DFT results

r²SCAN+rVV10 predicts that tetragonal (P42/nmc) HfO2 with Ce on 12.5% of the cation sites (stress-free, one quasi-random Hf28Ce4O64 cell) (remark: the tetragonal cell is distorted, and is tetragonal only on average) has a shortest edge of the pseudocubic cell of 5.130 Å, a middle edge of the pseudocubic cell of 5.136 Å and a longest edge of the pseudocubic cell of 5.162 Å.

DFT-LDA gives m-HfO2 (space group P21/c) with uncompensated oxygen vacancies at 3.12% of oxygen sites (epitaxially constrained to the polar phase's -2% biaxially strained (111) plane, in its own most stable orientation, Hf32O62 cell) (remark: not checked against measurements; the monoclinic phase is strongly distorted) a shortest edge of the pseudocubic cell of 4.977 Å, a middle edge of the pseudocubic cell of 5.095 Å and a longest edge of the pseudocubic cell of 5.268 Å.

r2SCAN meta-GGA predicts that Y,Ta-codoped polar orthorhombic ZrO2 (Pca2₁) with 6.25% Y and 6.25% Ta on the cation sites (polar-phase (001) in-plane lattice, ε∥ = 0%, this phase in its lowest-energy epitaxial orientation, single quasirandom Zr28Y2Ta2O64 supercell) (remark: not checked against measurements) has a shortest edge of the pseudocubic cell of 5.080 Å, a middle edge of the pseudocubic cell of 5.106 Å and a longest edge of the pseudocubic cell of 5.290 Å.

r²SCAN+rVV10 gives HfO2 in the tetragonal P42/nmc structure with Cr replacing 6.25% of the cations, charge-balanced by vacancies on 1.56% of the O sites (fully relaxed Hf30Cr2O63 supercell, one special quasi-random structure) (remark: not checked against measurements; the tetragonal cell is distorted, and is tetragonal only on average) a shortest edge of the pseudocubic cell of 5.049 Å, a middle edge of the pseudocubic cell of 5.064 Å and a longest edge of the pseudocubic cell of 5.206 Å.

r2SCAN meta-GGA gives tetragonal (P42/nmc) Hf0.5Zr0.5O2 with uncompensated vacancies on 6.25% of the O sites (stress-free, one quasi-random Hf16Zr16O60 cell) (remark: not checked against measurements) a shortest edge of the pseudocubic cell of 5.066 Å, a middle edge of the pseudocubic cell of 5.072 Å and a longest edge of the pseudocubic cell of 5.191 Å.

r2SCAN meta-GGA gives Hf0.5Zr0.5O2 with the monoclinic P21/c structure, Mn acceptors on 3.12% of the cation sublattice, O-site vacancies (1.56%) providing charge compensation (fully relaxed Zr16Hf15MnO63 supercell, one special quasi-random structure) (remark: not checked against measurements) a shortest edge of the pseudocubic cell of 5.139 Å, a middle edge of the pseudocubic cell of 5.199 Å and a longest edge of the pseudocubic cell of 5.315 Å.

r²SCAN+rVV10 gives ZrO2, tetragonal, S.G. P42/nmc (pinned to the (001) surface mesh of the polar phase at -2% biaxial strain, own lowest-energy film orientation) (remark: not checked against measurements) a shortest edge of the pseudocubic cell of 4.960 Å, a middle edge of the pseudocubic cell of 5.121 Å and a longest edge of the pseudocubic cell of 5.165 Å.

r²SCAN+rVV10 predicts that P42/nmc HfO2 containing 12.5 cation% Al, 6.25 cation% Si and compensating vacancies on 3.12% of O sites (fully relaxed Hf26Al4Si2O62 supercell, one special quasi-random structure) (remark: not checked against measurements; the tetragonal cell is distorted, and is tetragonal only on average) has a shortest edge of the pseudocubic cell of 4.990 Å, a middle edge of the pseudocubic cell of 5.009 Å and a longest edge of the pseudocubic cell of 5.182 Å.

r²SCAN+rVV10 predicts that Hf0.5Zr0.5O2 (Pca2₁) doped with Ce at 6.25% of the cation sublattice (polar-phase (001) in-plane lattice, ε∥ = -3%, this phase in its lowest-energy epitaxial orientation, single quasirandom Hf15Zr15Ce2O64 supercell) (remark: not checked against measurements) has a shortest edge of the pseudocubic cell of 4.915 Å, a middle edge of the pseudocubic cell of 5.112 Å and a longest edge of the pseudocubic cell of 5.329 Å.

r2SCAN meta-GGA predicts that P42/nmc Hf0.5Zr0.5O2 containing 6.25 cation% Y, 6.25 cation% Gd and compensating vacancies on 3.12% of O sites (fully relaxed Hf14Zr14Y2Gd2O62 supercell, one special quasi-random structure) (remark: not checked against measurements; the tetragonal cell is distorted, and is tetragonal only on average; nearer to cubic than to tetragonal) has a shortest edge of the pseudocubic cell of 5.132 Å, a middle edge of the pseudocubic cell of 5.144 Å and a longest edge of the pseudocubic cell of 5.147 Å.

r2SCAN meta-GGA gives tetragonal (P42/nmc) Hf0.5Zr0.5O2 with Mg on 6.25% of the cation sites and compensating vacancies on 3.12% of the O sites (clamped to the polar phase's (111) plane at +2% biaxial strain, in its own lowest orientation, one quasi-random Hf15Zr15Mg2O62 cell) (remark: not checked against measurements; the tetragonal cell is distorted, and is tetragonal only on average) a shortest edge of the pseudocubic cell of 5.103 Å, a middle edge of the pseudocubic cell of 5.110 Å and a longest edge of the pseudocubic cell of 5.205 Å.

GGA-PBEsol gives Si-doped monoclinic Hf0.5Zr0.5O2 (P21/c) with 6.25% of cation sites substituted (polar-phase (111) in-plane lattice, ε∥ = -3%, this phase in its lowest-energy epitaxial orientation, single quasirandom Hf15Zr15Si2O64 supercell) (remark: not checked against measurements; the monoclinic phase is strongly distorted) a shortest edge of the pseudocubic cell of 5.003 Å, a middle edge of the pseudocubic cell of 5.125 Å and a longest edge of the pseudocubic cell of 5.334 Å.

r2SCAN meta-GGA gives Hf0.5Zr0.5O2 with the monoclinic P21/c structure, Sb acceptors on 6.25% of the cation sublattice, O-site vacancies (1.56%) providing charge compensation (fully relaxed Hf15Zr15Sb2O63 supercell, one special quasi-random structure) (remark: not checked against measurements) a shortest edge of the pseudocubic cell of 5.144 Å, a middle edge of the pseudocubic cell of 5.230 Å and a longest edge of the pseudocubic cell of 5.323 Å.

GGA-PBEsol gives ZrO2 with the monoclinic P21/c structure, Ba acceptors on 6.25% of the cation sublattice, O-site vacancies (3.12%) providing charge compensation (polar-phase (111) in-plane lattice, ε∥ = 0%, this phase in its lowest-energy epitaxial orientation, single quasirandom Zr30Ba2O62 supercell) (remark: not checked against measurements; the monoclinic phase is strongly distorted) a shortest edge of the pseudocubic cell of 4.941 Å, a middle edge of the pseudocubic cell of 5.120 Å and a longest edge of the pseudocubic cell of 5.311 Å.

r²SCAN+rVV10 predicts that Hf0.5Zr0.5O2 with the monoclinic P21/c structure, Ca acceptors on 9.38% of the cation sublattice, O-site vacancies (4.69%) providing charge compensation (fully relaxed Zr15Hf14Ca3O61 supercell, one special quasi-random structure) (remark: not checked against measurements) has a shortest edge of the pseudocubic cell of 5.159 Å, a middle edge of the pseudocubic cell of 5.184 Å and a longest edge of the pseudocubic cell of 5.313 Å.

GGA-PBEsol predicts that Hf0.5Zr0.5O2 in the tetragonal P42/nmc structure with La replacing 6.25% of the cations, charge-balanced by vacancies on 1.56% of the O sites (fully relaxed Hf15Zr15La2O63 supercell, one special quasi-random structure) (remark: not checked against measurements; the tetragonal cell is distorted, and is tetragonal only on average) has a shortest edge of the pseudocubic cell of 5.110 Å, a middle edge of the pseudocubic cell of 5.111 Å and a longest edge of the pseudocubic cell of 5.186 Å.